Computed values

r2SCAN predicts that interstitial F at the coincidence interface of NiAl(110) with N-terminated wurtzite AlN(000-1) (most stable interstitial site, one solute atom per 0.93 nm², matched at 8:11 surface cells, rotated by 12.4°, AlN strained by 3.7% and -2.7%) (remark: not checked against measurements; an idealized interface, with no sites tried inside the AlN) has a ΔE$_{seg}$ (bulk interstitial reference in NiAl, negative = segregation favored) of -3.78 eV.

RPBE gives nickel monosilicide (space group Pnma, no. 62) (MnP-type, b < a < c, uniaxial strain perpendicular to (001), transverse lattice vectors fixed) (remark: not well converged with the k-mesh, so an early peak may not be real; past the first instability in r2SCAN) a true stress at 12% elongation of 17.5 GPa, a true stress at 15% elongation of 19.3 GPa, a true stress at 18% elongation of 19.8 GPa, a true stress at 19.5% elongation of 19.8 GPa, a true stress at 21% elongation of 20.0 GPa and a true stress at 21.8% elongation of 20.0 GPa.

transition-state theory on HSE06-D3(BJ)//r²SCAN+rVV10 with a CCSD(T) cluster correction gives the etch step (*O)SiF3 + Cl(g) → *O• + SiClF3(g) (Cl• breaking the last Si-O back bond, from the Si side; once the site has reacted with 1 HF) on α-quartz SiO$_2$(0001) carrying 9.7 F per nm² (1.44 nm² supercell) (remark: this method missed its lab check on barriers; semilocal DFT tends to lower or remove radicals' barriers) a log10 of the rate constant (s⁻¹) from the adsorbed state at 25 °C of -22.3.

r2SCAN predicts that (001) cleavage with Ru replacing Mo atoms at the fracture plane in moly disilicide (space group I4/mmm, no. 139) (C11b structure with 2.44 Ru atoms per nm² (equivalently 1 per 4 2D primitive cells), neutral cell, separation between planes 1.33 Å apart, both cleavage faces terminated by Si) has an energy per unit area to pull the two half-crystals rigidly apart by 2.2 Å of 4.404 J m-2 and an ideal work of separation (rigid, fully separated) of 4.737 J m-2.

r2SCAN gives a freestanding [10$\bar{1}$0]-oriented nanowire, 0.44 nm in diameter, of Pd$_2$Al$_3$ (space group P$\bar{3}$m1, no. 164) (7 atoms per unit cell, composition Al$_4$Pd$_3$, T = 300 K, transport along the wire axis) (remark: not checked against measurements; partly reconstructed from the ideal cut; magnetic here, unlike the bulk, perhaps spuriously; another spin state competes) a ballistic conductance G with a rigid -0.2 eV shift of the Fermi level of 1.01 G₀, a ballistic conductance G with a rigid -0.1 eV shift of the Fermi level of 1.20 G₀, a ballistic conductance G with a rigid +0.1 eV shift of the Fermi level of 1.69 G₀ and a ballistic conductance G with a rigid +0.2 eV shift of the Fermi level of 1.49 G₀.

LAK with a full core hole on r²SCAN geometries predicts that the mean spectrum of 8 random O atoms in non-crystalline In-Ga oxide of metal composition In:Ga = 1:1 (melt-quench model no. 5, without defects, 1 eV smearing, energy calibration from the experimental ZnO peak position) (remark: such values missed their lab check; a learned potential made the glass) has a leading-edge position of the O K-edge XAS at σ$_{abs}$ = 0.25 Mb of 531.83 eV, an E$_{centroid}$ (O K-edge XAS, 528–548 eV) of 538.50 eV, an O K-edge XAS peak position (1st of 2 peaks) of 533.7 eV and a position of the 2nd of 2 oxygen K-edge absorption peaks of 537.9 eV.

HSE06 on r²SCAN+rVV10 geometries predicts that La in place of Zr paired with a vacancy of O at the 180° domain wall on (100) in polar orthorhombic (Pca21) ZrO2 (with the tetragonal pattern reversed and the polar layers in register, charge +1, defect at (0, 0, 0) and (-0.25, -0.25, 0.25) of the non-polar parent's cell, 3-fold O site, one defect per 51 Å² of wall) (remark: not checked against measurements; uncorrected for its images' field, which can attract the wall) has an absolute value of the defect energy difference between the two domains of 0.004 eV.

one-shot HSE06 on r²SCAN+rVV10 orbitals and geometries predicts that an unsupported (100) nanosheet comprising 6 cationic layers of antipolar Pbca-Hf$_{0.5}$Zr$_{0.5}$O$_2$ (indexing cell 10.0 × 5.2 × 5.1 Å, alternate-plane Hf/Zr order, adsorbate per face: 2 O as peroxide per 27 Å²) (remark: not checked against measurements; the bare film is only metastable) has a reaction energy per O added to the bare film as a peroxide from O$_2$ (negative if favourable) of 0.275 eV and a change in ionization potential relative to the bare film (from the bulk VBM, averaged over both surfaces) of 1.73 eV.

PBEsol on HSE06 geometries predicts that beryllium incorporated on the indium sublattice in bixbyite indium sesquioxide (charge +1, spin 1, on the In site with 6 O at a mean 2.19 Å, about C1 symmetry, nucleus: In with 6 O at 2.12 to 2.27 Å, 2.23 Å from the atom with the most spin) (remark: a lower, rearranged state exists) has a C$_Q$(¹¹⁵In) of 102 MHz and a Voronoi spin population of the atom of -0.005 electrons.

PBEsol predicts that the band of the bend of SiH bonded to Cl and two Si (the higher in wavenumber of 2 such; one mode per cell) at the reacting site before the step Cl* + H* → HCl(g) (with one atom from each of two neighbouring top atoms that aren't dimerised (SiH-Cl and SiH-H); each site atom also has an outer H) on (001) face of silicon (2×1 structure, rest of the surface covered with H) (2.4 nm² surface cell) (remark: not checked against measurements) has an integrated IR absorption intensity per cell, polarised along the surface normal of 14 km/mol.

PBEsol predicts that a lone cobalt atom on copper (100) carrying 25% of a monolayer of carbon (remark: not checked against measurements; the added element's arrangement is assumed) has an activation energy for adatom hopping along the easiest direction of 0.553 eV.

HSEsol gives a defect pair of carbon incorporated on the aluminum sublattice and the aluminum vacancy in sapphire (aluminium oxide) (global-minimum configuration found for each charge state) (remark: not checked against measurements) a (-/2-) level relative to the valence band maximum of 1.64 eV, a dε(-1/-2)/dP, referenced to the VBM of 4 meV/GPa and a pressure derivative of the (-1/-2) level depth below the conduction-band minimum of 46 meV/GPa.

B2GP-PLYP-D3(BJ)//ωB97X-D3(BJ) predicts that the gas-phase dissociation Zr(SiMe3)(OMe)3 → Zr(OMe)3 + SiMe3 (remark: not checked against measurements) has a ΔE$_{diss}$(0 K) of 2.61 eV.

G0W0@ωB97X-D3(BJ)//ωB97X-D3(BJ) predicts that gaseous TaMe4 (name: tetramethyltantalum) (remark: not checked against measurements; a structure keeps a stray imaginary mode) has a binding energy of occupied level 1 counted down from the HOMO, degenerate levels counted once of 6.0 eV, a binding energy of occupied level 2 counted down from the HOMO, degenerate levels counted once of 9.7 eV, a binding energy of occupied level 3 counted down from the HOMO, degenerate levels counted once of 10.3 eV, a binding energy of occupied level 4 counted down from the HOMO, degenerate levels counted once of 11.2 eV, a binding energy of occupied level 5 counted down from the HOMO, degenerate levels counted once of 13.4 eV and a binding energy of occupied level 6 counted down from the HOMO, degenerate levels counted once of 13.9 eV.

r²SCAN+rVV10 gives polar o-ZrO$_2$ co-doped on the cation sublattice with La (12.5%) and W (6.25%) (stress-free, single Zr$_{26}$La$_4$W$_2$O$_{64}$ special quasirandom structure, lowest-barrier path found without constraints for polarization reversal in 32 formula units) (remark: not checked against measurements; the path passes a structure below both polar states; its saddle is one of uniform reversal) a switching barrier E$_b$ of 4.0 meV per formula unit.

HSE06 on r²SCAN geometries predicts that In_Ga at a perfect a-type screw dislocation in the basal plane in gallium mononitride (space group P6$_3$mc, no. 186) (Burgers vector 1/3⟨11-20⟩, line along ⟨11-20⟩, core structure: shuffle set, in the middle of a six-membered ring, one defect per 12.7 Å of line) (remark: the same calculation in r2SCAN missed its lab check in Si) has a dislocation binding energy for a Fermi level 0.16 eV above the valence band maximum, positive if attractive of 0.78 eV and a dislocation binding energy for a Fermi level 2.98 eV above the valence band maximum, positive if attractive of 0.78 eV.

r²SCAN+rVV10 gives polar orthorhombic (Pca21) Hf0.5Zr0.5O2 with Be on 3.12% of the cation sites and compensating vacancies on 1.56% of the O sites (clamped to the polar phase's (111) plane at -2% biaxial strain, in its own lowest orientation, one quasi-random Zr16Hf15BeO63 cell) an average effective coordination number of O of 3.3 and a mean interatomic distance from O to its bonded neighbors of 2.103 Å.

r²SCAN on HSE06 geometries predicts that a defect pair of zirconium incorporated on the hafnium sublattice and the oxygen vacancy in monoclinic hafnium dioxide (space group P2$_1$/c, no. 14) (charge +1, spin 1/2, on the O site with 3 Hf at a mean 2.08 Å, about C1 symmetry, nucleus: O with 4 Hf at 2.10 to 2.29 Å, 6.01 Å from the atom with the most spin) (remark: in a test radical the isotropic part was over 25% off the all-electron value) has a Fermi contact hyperfine coupling a$_{iso}$ of ¹⁷O of -13.6 MHz and an anisotropic part b of the ¹⁷O hyperfine interaction (A∥ = a$_{iso}$ + 2b) of -1.51 MHz.

RPBE//rev-vdW-DF2 gives the reaction Ir(cyclo[C(CH2)CHCHCHCH])* → Ir* + cyclo[C(CH2)CHCHCHCH]* on Ir(100) (remark: an adsorbate's ring lies on the surface, and has nearly left its metal) an activation energy from the adsorbed reactant of 1.56 eV.

r²SCAN on r²SCAN+rVV10 geometries predicts that the reaction Zr-O + NH3 → Zr-NH2 + H-O of one molecule with one Zr-O bond in amorphous Zr2Al2O7 (at one 2.17 Å bond picked for a low transition state, with the attacked Zr bonded to 7 O, and the leaving O to 1 Al and 2 Zr at angles of 99° and 138° to the bond) (remark: barely checked against measurements; a learned potential made the glass; probably about 0.2 eV too low, to judge by coupled cluster on molecules; the search is unsure in glasses with a metal; the attacked bond doesn't fully break) has a transition state energy E$_{TS}$ (referenced to the free gas and pristine glass) of 1.37 eV and an activation energy E$_a$ from the lowest-energy pre-reaction state at the bond of 1.27 eV.

r²SCAN with a full core hole gives an O atom (of a hydroxyl; neighbours In at 2.13 Å (which has 6 O), In at 2.16 Å (6 O); H at 0.992 Å; 0.99 Å from the defect) at interstitial H (charge +1; as a hydroxyl; nearest metals In at 2.6 Å, In at 2.7 Å, In at 3.0 Å, In at 3.1 Å and In at 3.1 Å) in non-crystalline In-Zn oxide of metal composition In:Zn = 2:1 (spectrum broadened by 1 eV, photon energies calibrated using the experimental ZnO peak) (remark: not checked against measurements; a learned potential made the glass; includes a lasting rearrangement of the glass) a peak absorption cross section at the oxygen K edge (1st peak out of 2) of 0.64 Mb and an O K-edge XANES peak height (absolute cross section, 2nd of 2 peaks) of 1.47 Mb.

PW6B95-D3(BJ)//ωB97X-D3(BJ) gives the gas-phase abstraction WH2Cp2 + Br → WHCp2 + HBr (remark: the same calculation in ωB97M-V missed its lab check on activation energies; the saddle lies below the separated products; strong spin-orbit coupling is left out) a ΔH‡(298 K) relative to separated reactants on the doublet surface of -87.3 kJ/mol.

ωB97M-V//r²SCAN+rVV10 gives the reaction H2(g) + Cl* → H* + HCl(g) (exchange with a surface group; the molecule's H atom bonds to the surface group's Cl atom, and the rest of the molecule stays on the surface) at a surface In atom on otherwise clean InP(111)A-2×2 (H on an adjacent P, 1.80 nm² surface cell) (remark: not checked against measurements; the products lie above the transition state; the saddle covers only part of the step) an E$_a$ (relative to the path's starting point) of 0.44 eV, a ΔE‡ measured from the infinitely separated reactants of 0.34 eV and an energetic span of the reaction path, desorption included (largest rise from any state to a later one) of 1.39 eV.

harmonic transition-state theory on optB88-vdW//rev-vdW-DF2 predicts that the elementary step MoP(PF$_3$)$_4$* → MoP(PF$_3$)$_3$* + PF$_3$* on the Mo/N termination of β-Mo$_2$N(001) (remark: the same calculation in rev-vdW-DF2 missed its lab check on barriers; a pose with a barely broken bond is lower; the barrier may be too low, as DFT didn't follow the whole path; an earlier saddle may be higher) has a log10 of the rate constant of the forward reaction in s⁻¹ at 200 °C of 12.6, a log10 of the rate constant of the forward reaction in s⁻¹ at 300 °C of 12.7 and a log10 of the rate constant of the forward reaction in s⁻¹ at 400 °C of 12.7.

r2SCAN gives interstitial C near the interface of SiO2 on 4H-SiC(11-20) (0.7 Å into the amorphous SiO2 from interface 2, bonded to 1 C + 1 O at charge +2, bonded to 1 O + 2 Si at charge -2) (remark: one site in one model; one charge is only metastable; a lower electronic state wasn't relaxed; includes a wider rearrangement of the stack; the defect moves or rebonds away from this site; its depth differs with its charge; the same calculation in HSE06 missed its lab check) a defect level (-1/-2) above E$_V$ of 4H-SiC of 4.08 eV.

LAK on r²SCAN geometries gives a Ga atom (bonded to 5 O; to 4 O without the defect; 2.29 Å from the defect) (the lower in coupling of 2 such) at interstitial H (charge -1; as a hydroxyl; nearest metals Ga at 2.3 Å, Ga at 2.3 Å, Zn at 3.0 Å, Ga at 3.0 Å and Ga at 3.1 Å) in non-crystalline Ga-Zn oxide of metal composition Ga:Zn = 5:1 (remark: such values missed their lab check; a learned potential made the glass; the structure isn't a minimum in HSE06; metals trap two of the electrons) a ⁷¹Ga quadrupole coupling C_Q (eQV_zz/h) of -25.8 MHz.

optB88-vdW//rev-vdW-DF2 predicts that WF$_6$/CH$_3$-covered tetragonal WSi$_2$(112) (Si-terminated, 4.8 CH$_3$/nm²) (supercell area of 1.24 nm²) (remark: the same calculation in rev-vdW-DF2 missed its lab check on clean surfaces; it binds differently on the clean surface) has a change in E$_{ads}$ with respect to the pristine surface (positive = less strongly bound) of 0.48 eV.

rev-vdW-DF2 predicts that the band of the symmetric N-C stretch of CH3 bonded to N (5 modes per cell) at the reacting site after the step Ta(NMe2)5 → Ta(NMe2)4* + NMe2* on clean Ru(0001) (1.0 nm² surface cell) (remark: the product may have lower forms) has a bond length averaged over the stretching bonds of 1.464 Å.

r²SCAN on r²SCAN+rVV10 geometries gives the reaction Si-H + H2 → Si-H + H2 of one molecule with one Si-H bond in amorphous hydrogenated silicon-rich nitride (SiN:H) with 13 atomic percent hydrogen (simulation cell Si$_{52}$N$_{56}$H$_{16}$) (at one 1.49 Å bond picked for a low transition state, with the attacked Si bonded to 1 H, 2 N and 1 Si, and the leaving H to 1 Si) (remark: barely checked against measurements; the glass is a bond-switching model; other bonds change too; probably about 0.2 eV too low, to judge by coupled cluster on molecules) a transition state energy E$_{TS}$ (referenced to the free gas and pristine glass) of 1.91 eV and an activation energy E$_a$ from the lowest-energy pre-reaction state at the bond of 1.91 eV.

harmonic transition-state theory on optB88-vdW//rev-vdW-DF2 gives SiI$_3$CH$_3$(ads) → CH$_3$(ads) + SiI$_3$(ads) on HfSi(210) (Si termination, cell axes b < c < a) (remark: the same calculation in rev-vdW-DF2 missed its lab check on barriers; an adsorbate has partly split; it probably has a faster way to split; only an estimate, as no saddle converged) a log10 of the rate constant of the forward reaction in s⁻¹ at 200 °C of 6.6, a log10 of the rate constant of the forward reaction in s⁻¹ at 300 °C of 7.9, a log10 of the rate constant of the forward reaction in s⁻¹ at 400 °C of 8.7 and a log10(k$_{rev}$/s⁻¹) at 300 °C, per site at unit coverages of 8.7.

RPBE//rev-vdW-DF2 gives AlH(CH$_3$)$_2$(a) → Al(CH$_3$)$_2$(a) + H(a) on Al-terminated Al$_3$Ti(110) predosed to a coverage of 10.0 Cl atoms/nm² (supercell area of 1.4 nm²) (remark: the surface itself rearranges; an adsorbed state may be short-lived; the layer has a lower arrangement that the search missed; the barrier may be far too high, as the path may not begin at the reactant's lowest pose; the saddle has no imaginary mode on a rigid slab; may include a further rebuilding of the surface) an activation energy from the adsorbed reactant of 0.25 eV.

RPBE on r²SCAN geometries predicts that rhenium diffusing by the vacancy mechanism in tungsten hemicarbide (space group P$\bar{3}$1m, no. 162) (W sublattice, paired with V_W, rich limits at the elemental references or the onset of spontaneous vacancy formation, other compounds not considered) (remark: the same calculation in r2SCAN missed its lab check; diffusion in real samples may be far faster) has a diffusion activation energy at the equilibrium vacancy concentration under W-rich conditions of 3.88 eV and a diffusion activation energy at the equilibrium vacancy concentration under C-rich conditions of 3.82 eV.